Calculated properties

ordered ZnSe0.25S0.75 (space group P-43m), ruthenium on the zinc site (RuZn), atomically ordered alloy by hybrid DFT (HSE06) → highest stable charge q 2 e, lower limit of the stable charge states -1 e